| Compound | Symmetry | Theory | Result |
|---|---|---|---|
| Bi2FeTiO6 | P21/c | r²SCAN+U | mean Bi Bader volume 16.5 Å³; mean Fe Bader volume 9.4 Å³; mean Ti Bader volume 6.8 Å³; mean O Bader volume 12.4 Å³ |
| ZrTa2NbB4 | Pmm2 | r²SCAN | mean Zr Bader volume 12.4 Å³; mean Ta Bader volume 14.2 Å³; mean Nb Bader volume 12.9 Å³; mean B Bader volume 10.2 Å³ |
| LaZnCl5 | C2/c | r²SCAN+rVV10 | mean La Bader volume 21.0 Å³; mean Zn Bader volume 12.6 Å³; mean Cl Bader volume 35.0 Å³ |
| NaTi2(AsO4)3 | R-3c | r²SCAN | mean Na Bader volume 9.2 Å³; mean Ti Bader volume 6.8 Å³; mean As Bader volume 7.8 Å³; mean O Bader volume 16.7 Å³ |
| Sr3Ca4Sn4 | Immm | r²SCAN | mean Sr Bader volume 24.3 Å³; mean Ca Bader volume 16.9 Å³; mean Sn Bader volume 60.2 Å³ |
| Hf2GaGe | P21/m | r²SCAN | mean Hf Bader volume 15.6 Å³; mean Ga Bader volume 19.9 Å³; mean Ge Bader volume 21.8 Å³ |
| K2AgMnCl5 | Cmc21 | r²SCAN+U+rVV10 | mean K Bader volume 20.1 Å³; mean Ag Bader volume 20.8 Å³; mean Mn Bader volume 12.4 Å³; mean Cl Bader volume 30.3 Å³ |
| CrAl | Fd-3m | r²SCAN | mean Cr Bader volume 14.8 Å³; mean Al Bader volume 12.7 Å³ |
| Na2PdO2 | Immm | r²SCAN | mean Na Bader volume 8.6 Å³; mean Pd Bader volume 22.2 Å³; mean O Bader volume 14.0 Å³ |
| AmTiO3Cl | C2/m | r²SCAN | mean Am Bader volume 18.2 Å³; mean Ti Bader volume 7.0 Å³; mean O Bader volume 13.7 Å³; mean Cl Bader volume 27.6 Å³ |
| CmSiS3 | P21/c | r²SCAN | mean atomic basin volume of curium from Bader analysis 19.8 Å³; mean Si Bader volume 8.0 Å³; mean S Bader volume 27.6 Å³ |
| Mn2ZrF8·6H2O | C2/c | r²SCAN+U+rVV10 | mean Mn Bader volume 10.0 Å³; mean Zr Bader volume 9.3 Å³; mean O Bader volume 16.8 Å³; mean H Bader volume 1.6 Å³; mean F Bader volume 13.8 Å³ |
| MnBPO4(OH)2 | P3221 | r²SCAN+U | mean Mn Bader volume 10.5 Å³; mean H Bader volume 1.9 Å³; mean B Bader volume 1.1 Å³; mean P Bader volume 2.8 Å³; mean O Bader volume 14.7 Å³ |
| YBi2TaO7 | Imma | r²SCAN | mean Y Bader volume 12.8 Å³; mean Bi Bader volume 18.0 Å³; mean Ta Bader volume 8.8 Å³; mean O Bader volume 14.3 Å³ |
| CsGeI3 | R3m | r²SCAN+rVV10 | mean Cs Bader volume 42.7 Å³; mean Ge Bader volume 19.4 Å³; mean I Bader volume 49.3 Å³ |
| Pd2PtAg | R-3m | r²SCAN | mean Pd Bader volume 15.2 Å³; mean Pt Bader volume 16.3 Å³; mean Ag Bader volume 15.3 Å³ |